Within r²SCAN+rVV10//rev-vdW-DF2, RuO2(ads) → RuO(ads) + O(ads) on Ru(0001) at an I precoverage of 5.9 nm⁻² (A = 1.02 nm²) (remark: the same calculation in rev-vdW-DF2 missed its lab check on clean surfaces' barriers; the barrier may be too high, as the path starts above the reactants' lowest state; any barrier to entering the layer is left out) is found to have an energy of the transition state relative to the gas-phase reactant of -4.09 eV.

An I atom (in HfI3; bonded to Hf; one of 3 alike) of reacted HfI4 (split into HfI3 (on F) and I (on Hf)) on F-terminated m-HfO2(-111) (18.3 F nm⁻²) (surface coverage 0.76 nm⁻²) was studied in r²SCAN ΔSCF on r²SCAN+rVV10 geometries (remark: its lab check passed, but had no case like this; the surface is metastable, as it has a lower form; other products may be lower), where its core-level I 3d5/2 binding energy (from the vacuum level of the adsorbate-free surface, calibrated to one measured line) equals 625.09 eV.

Within PBEsol (partly with r²SCAN force constants) + T-matrix and Boltzmann transport, In on the Ga site (InGa) in cubic GaP (with 1 × 10²⁰ cm⁻³ of charge-neutral defects) (remark: the same calculation in r2SCAN missed its lab check) is found to have a reduction of the lattice thermal conductivity at 300 K of 50 % and an added thermal resistivity at 300 K of 10 m K/kW.

A C atom (in C4H10AlO; bonded to 3 H and Al) of reacted AlMe2(OiPr) (split into C4H10AlFO (with F from the slab, on F) and CH3 (on Si)) on β-Si3N4(0001) with 6.0 F and 6.0 NH per nm² (surface coverage 0.67 nm⁻²) was studied in r²SCAN+rVV10 (remark: other products may be lower), where its shortest bond length C-H equals 1.09 Å, its longest bond length C-H equals 1.10 Å, its bond length C-Al equals 1.94 Å and its height above the adsorbate-free surface's top heavy atom equals 2.5 Å.